Within DFT-r2SCAN, an O atom (bonded to 2 In and 1 Ga; 3.17 Å from the defect) at an O vacancy holding one H (charge +1; as H on metal; the missing O was bonded to 1 In and 2 Ga; nearest metals Ga at 1.8 Å, In at 2.0 Å, Ga at 2.7 Å, Ga at 3.0 Å and In at 3.2 Å) in non-crystalline In-Ga oxide of metal composition In:Ga = 1:1 (remark: such values missed their lab check; a learned potential made the glass; the sign means little, as η is near 1) is found to have a ¹⁷O quadrupolar coupling constant C_Q of 4.26 MHz and an electric field gradient asymmetry parameter of 0.93.

Within DFT-r2SCAN, an O atom (bonded to 2 In and 1 Ga; 3.24 Å from the defect) at an O vacancy holding one H (charge -1; as H on metal; the missing O was bonded to 2 In and 1 Zn; nearest metals In at 2.1 Å, In at 2.1 Å, Zn at 2.2 Å, Zn at 2.7 Å and Zn at 3.6 Å) in a-InGaZnO₄ at a low density of 4.75 g/cm³ (remark: such values missed their lab check; a learned potential made the glass; metals trap two of the electrons, and in HSE06 such forms are almost never as stable as charge +1) is found to have a ¹⁷O quadrupolar coupling constant C_Q of 5.95 MHz and an electric field gradient asymmetry parameter of 0.47.

An O atom (bonded to 3 Ga at 1.90 to 1.97 Å) in non-crystalline In-Ga oxide of metal composition In:Ga = 2:1 (defect-free, quenched sample 2) was studied in DFT-r2SCAN (remark: such values missed their lab check; a learned potential made the glass), where its ¹⁷O quadrupolar coupling constant C_Q equals 5.03 MHz and its electric field gradient asymmetry parameter equals 0.30.

An O atom (bonded to 3 Ga at 1.87 to 1.93 Å) (the lower in coupling of 2 such) in amorphous Ga2O3 (defect-free, quenched sample 4) was studied in DFT-r2SCAN (remark: such values missed their lab check; a learned potential made the glass), where its ¹⁷O quadrupolar coupling constant C_Q equals 3.87 MHz and its electric field gradient asymmetry parameter equals 0.76.

Within DFT-r2SCAN, an O atom (bonded to 3 In; 3.52 Å from the defect) at an O vacancy (charge 0; the missing O was bonded to 4 In; nearest metals In at 1.6 Å, In at 1.8 Å, In at 2.4 Å, In at 2.5 Å and In at 3.7 Å) in amorphous In2O3 (remark: such values missed their lab check; a learned potential made the glass) is found to have a ¹⁷O quadrupolar coupling constant C_Q of 4.22 MHz and an electric field gradient asymmetry parameter of 0.55.

Within DFT-r2SCAN, an O atom (bonded to 1 In, 1 Ga and 2 Zn at 1.89 to 2.24 Å) in amorphous oxide with a metal composition of In:Ga:Zn = 4:1:1 (defect-free, quenched sample 4) (remark: such values missed their lab check; a learned potential made the glass; the sign means little, as η is near 1) is found to have a ¹⁷O quadrupolar coupling constant C_Q of -2.02 MHz and an electric field gradient asymmetry parameter of 0.98.

An O atom (bonded to 1 In, 1 Ga and 1 Zn; 2.47 Å from the defect) at an O vacancy holding one H (charge -1; as H on metal; the missing O was bonded to 2 Ga and 1 Zn; nearest metals Ga at 1.7 Å, Ga at 1.9 Å, Zn at 2.4 Å, Ga at 2.6 Å and Ga at 3.7 Å) in amorphous In-Ga-Zn oxide (In:Ga:Zn = 2:1:1) was studied in DFT-r2SCAN (remark: such values missed their lab check; a learned potential made the glass; the structure isn't a minimum in HSE06; metals trap two of the electrons, and in HSE06 such forms are almost never as stable as charge +1), where its ¹⁷O quadrupolar coupling constant C_Q equals 5.21 MHz and its electric field gradient asymmetry parameter equals 0.47.

Within LAK on r2SCAN geometries, an O atom (bonded to 1 In and 2 Zn; 3.67 Å from the defect) at interstitial H (charge -1; as a hydroxyl; nearest metals Zn at 2.4 Å, Zn at 2.5 Å, In at 2.6 Å, Zn at 2.7 Å and In at 2.9 Å) in non-crystalline In-Zn oxide of metal composition In:Zn = 1:5 (remark: such values missed their lab check; a learned potential made the glass; it may ionize in a larger cell; metals trap two of the electrons, and in HSE06 such forms are almost never as stable as charge +1) is found to have a ¹⁷O quadrupolar coupling constant C_Q of 3.60 MHz.

Within LAK on r2SCAN geometries, an O atom (bonded to 1 In and 2 Ga; 2.90 Å from the defect) at interstitial H (charge +1; as a hydroxyl; nearest metals Ga at 2.3 Å, Zn at 2.4 Å, Ga at 2.5 Å, Zn at 2.7 Å and Ga at 2.9 Å) in amorphous oxide with a metal composition of In:Ga:Zn = 1:2:1 (remark: such values missed their lab check; a learned potential made the glass) is found to have a ¹⁷O quadrupolar coupling constant C_Q of 4.19 MHz.

Within LAK on r2SCAN geometries, an O atom (bonded to 2 In and 1 Ga; 2.91 Å from the defect) at an O vacancy holding one H (charge +1; as H on metal; the missing O was bonded to 2 In, 1 Ga and 1 Zn; nearest metals Ga at 1.9 Å, Zn at 2.5 Å, In at 2.7 Å, In at 3.1 Å and In at 3.6 Å) in amorphous oxide with a metal composition of In:Ga:Zn = 3:2:1 (remark: such values missed their lab check; a learned potential made the glass) is found to have a ¹⁷O quadrupolar coupling constant C_Q of 4.84 MHz.

Within HSE06 on r2SCAN geometries, an O atom (bonded to 1 Ga and 2 Zn; 3.27 Å from the defect) at an O vacancy holding one H (charge -1; as H on metal; the missing O was bonded to 4 Zn; nearest metals Zn at 1.9 Å, Zn at 2.1 Å, Zn at 2.1 Å, Zn at 2.8 Å and Zn at 3.0 Å) in amorphous oxide with a metal composition of In:Ga:Zn = 1:1:4 (remark: such values missed their lab check; a learned potential made the glass; it may ionize in a larger cell; metals trap two of the electrons, and in HSE06 such forms are almost never as stable as charge +1) is found to have a ¹⁷O quadrupolar coupling constant C_Q of -4.26 MHz.

Within LAK on r2SCAN geometries, an O atom (bonded to 2 Ga and 2 Zn at 1.93 to 2.10 Å) in amorphous oxide with a metal composition of In:Ga:Zn = 1:4:1 (defect-free, quenched sample 2) (remark: such values missed their lab check; a learned potential made the glass) is found to have a ¹⁷O quadrupolar coupling constant C_Q of -2.57 MHz.

An O atom (bonded to 4 In at 2.12 to 2.26 Å) in non-crystalline In-Ga oxide of metal composition In:Ga = 3:1 (defect-free, quenched sample 1) was studied in HSE06 on r2SCAN geometries (remark: such values missed their lab check; a learned potential made the glass), where its ¹⁷O quadrupolar coupling constant C_Q equals 1.02 MHz.

Within HSE06 on r2SCAN geometries, an O atom (bonded to 2 In, 1 Ga and 1 Zn; 3.86 Å from the defect) at an O vacancy (charge 0; the missing O was bonded to 3 In; nearest metals In at 1.9 Å, In at 1.9 Å, In at 2.0 Å, Ga at 3.5 Å and In at 3.8 Å) in amorphous oxide with a metal composition of In:Ga:Zn = 3:1:1 (remark: such values missed their lab check; a learned potential made the glass) is found to have a ¹⁷O quadrupolar coupling constant C_Q of 3.08 MHz.

An O atom (neighbours Zn at 1.89 Å (which has 4 O), Zn at 1.89 Å (4 O), In at 2.03 Å (5 O); 2.69 Å from the defect) at an O vacancy holding one H (charge +1; as H on metal; the missing O was bonded to 1 In and 3 Zn; nearest metals Zn at 1.6 Å, Zn at 2.3 Å, In at 2.3 Å, Zn at 2.9 Å and Zn at 3.6 Å) in non-crystalline In-Zn oxide of metal composition In:Zn = 1:2 was studied in HSE06 on r2SCAN geometries (remark: such values missed their lab check; a learned potential made the glass; includes a lasting rearrangement of the glass), where its ¹⁷O quadrupolar coupling constant C_Q equals 5.62 MHz and its electric field gradient asymmetry parameter equals 0.25.

Within HSE06 on r2SCAN geometries, an O atom (bonded to 2 In and 1 Ga; 2.55 Å from the defect) at an O vacancy holding one H (charge -1; as H on metal; the missing O was bonded to 2 In and 2 Ga; nearest metals Ga at 1.9 Å, Ga at 2.4 Å, In at 2.5 Å, In at 2.6 Å and In at 2.7 Å) in non-crystalline In-Ga oxide of metal composition In:Ga = 1:2 (remark: such values missed their lab check; a learned potential made the glass; metals trap two of the electrons, and in HSE06 such forms are almost never as stable as charge +1) is found to have a ¹⁷O quadrupolar coupling constant C_Q of 5.70 MHz.

Within LAK on r2SCAN geometries, an O atom (bonded to 1 In and 3 Zn; 2.63 Å from the defect) at an O vacancy holding one H (charge +1; as H on metal; the missing O was bonded to 1 In and 2 Zn; nearest metals Zn at 1.8 Å, In at 2.0 Å, Zn at 2.8 Å, Zn at 2.9 Å and Zn at 3.0 Å) in amorphous In-Ga-Zn oxide (In:Ga:Zn = 1:1:2) (remark: such values missed their lab check; a learned potential made the glass; the sign means little, as η is near 1) is found to have a ¹⁷O quadrupolar coupling constant C_Q of 1.63 MHz.

Within HSE06 on r2SCAN geometries, an O atom (bonded to 2 Ga and 2 Zn; 3.79 Å from the defect) at an O vacancy holding two H (charge +2; as one H on metal and a hydroxyl; the missing O was bonded to 2 In, 1 Ga and 1 Zn; nearest metals Ga at 1.7 Å, In at 2.2 Å, Zn at 2.6 Å, In at 2.7 Å and Ga at 3.7 Å) in amorphous oxide with a metal composition of In:Ga:Zn = 1:3:2 (remark: such values missed their lab check; a learned potential made the glass) is found to have a ¹⁷O quadrupolar coupling constant C_Q of 2.89 MHz.

An O atom (bonded to 1 In and 3 Zn at 1.95 to 2.13 Å) in non-crystalline In-Zn oxide of metal composition In:Zn = 1:1 (defect-free, quenched sample 4) was studied in DFT-r2SCAN (remark: such values missed their lab check; a learned potential made the glass; the sign means little, as η is near 1), where its ¹⁷O quadrupolar coupling constant C_Q equals -2.75 MHz and its electric field gradient asymmetry parameter equals 0.95.

An O atom (bonded to 1 In and 3 Zn; 2.78 Å from the defect) at interstitial H (charge -1; as a hydroxyl; nearest metals In at 2.6 Å, In at 2.6 Å, Zn at 2.7 Å, Zn at 2.8 Å and Zn at 3.0 Å) in amorphous oxide with a metal composition of In:Ga:Zn = 2:1:2 was studied in DFT-r2SCAN (remark: such values missed their lab check; a learned potential made the glass; it may ionize in a larger cell; metals trap two of the electrons, and in HSE06 such forms are almost never as stable as charge +1; includes a lasting rearrangement of the glass), where its ¹⁷O quadrupolar coupling constant C_Q equals 1.64 MHz and its electric field gradient asymmetry parameter equals 0.59.

Within LAK on r2SCAN geometries, an O atom (bonded to 1 Ga and 2 Zn; 3.08 Å from the defect) at an O vacancy (charge +2; the missing O was bonded to 2 Ga and 1 Zn; nearest metals Zn at 2.6 Å, Ga at 2.9 Å, Ga at 3.0 Å, Ga at 3.1 Å and Ga at 3.2 Å) in amorphous Ga-Zn oxide (Ga:Zn = 2:1) (remark: such values missed their lab check; a learned potential made the glass; the sign means little, as η is near 1) is found to have a ¹⁷O quadrupolar coupling constant C_Q of 4.45 MHz.

An O atom (bonded to 3 Zn at 1.83 to 1.96 Å) in amorphous In-Ga-Zn oxide (In:Ga:Zn = 1:3:6) (defect-free, quenched sample 1) was studied in LAK on r2SCAN geometries (remark: such values missed their lab check; a learned potential made the glass), where its ¹⁷O quadrupolar coupling constant C_Q equals 4.12 MHz.

Within r2SCAN with semicore states, an O atom (bonded to 4 In at 2.08 to 2.34 Å) in amorphous In-Zn oxide (In:Zn = 5:1) (defect-free, quenched sample 2) (remark: such values missed their lab check; a learned potential made the glass) is found to have a ¹⁷O quadrupolar coupling constant C_Q of 2.60 MHz.

An O atom (bonded to 2 Ga and 2 Zn at 1.86 to 2.22 Å) in non-crystalline Ga-Zn oxide of metal composition Ga:Zn = 1:1 (defect-free, quenched sample 2) was studied in HSE06 on r2SCAN geometries (remark: such values missed their lab check; a learned potential made the glass), where its ¹⁷O quadrupolar coupling constant C_Q equals -3.55 MHz.